Bi5Sn2Sr4 (space group P2/m), (0 0 1) slab, 9.9 Å film by r2SCAN+SOC → surface energy γ 0.5 J m-2
PdK2F4 (space group P4/mmm), Cl(F) defect, 1 in 16 by mBEEF (remark: doubtful: it includes the strain energy of another functional's geometry) → ΔE_sub 1.6 eV
Sc2Y (space group P-3m1), Hf(Y) defect, 1 in 9 by HSE06 → average DOS within approximately ±0.4 eV of the Fermi level 1.276 states/eV per atom
AlIn5As4Sb2 (space group P1), neutral V(As) defect (site 4 of 4), 24-atom cell, from the pure elements by r2SCAN+SOC (remark: doubtful: it includes the strain energy of another functional's geometry) → defect formation enthalpy ΔH_f 3.0 eV